Calculated properties

compound  system  theory  remark  result
clean (0001) face of Al2O3 in the alpha phase  surface Al atom (bonded to 3 O, and to N of the adsorbate; 0.3 Å above the adsorbate-free surface's top heavy atom) beside intact adsorbed N2H4, surface coverage 0.73 nm⁻²  r2SCAN ΔSCF on r2SCAN+rVV10 geometries  -  Al 2p3/2 relative binding energy (substrate line set to zero) -0.39 eV; initial-state term of ΔE_B(Al 2p3/2) relative to the substrate line -0.79 eV; ΔBE_final(Al 2p3/2) vs. substrate peak 0.40 eV
pristine NiAl (110) facet  surface Al atom (bonded to 6 Ni and 4 Al, and to Cl of the adsorbate; 0.1 Å below the adsorbate-free surface's top heavy atom; one of 3 alike) beside reacted WCl6 (split into Cl4W (on Al and Ni) and 2 × Cl (on Al and Ni)), surface coverage 1.08 nm⁻²  RPBE ΔSCF on r2SCAN+rVV10 geometries  its lab check passed, but had no case like this; other products may be lower  Al 2p3/2 relative binding energy (substrate line set to zero) 0.43 eV
pristine RuAl (110) facet  surface Al atom (bonded to 6 Ru and 2 Al, and to O of the adsorbate; 0.2 Å above the adsorbate-free surface's top heavy atom) beside reacted AlMe2(OiPr) (split into C4H10AlO (on Al and Ru) and CH3 (on Ru)), surface coverage 1.00 nm⁻²  PBEsol ΔSCF on r2SCAN+rVV10 geometries  its lab check passed, but had no case like this; other products may be lower  Al 2p3/2 relative binding energy (substrate line set to zero) 0.69 eV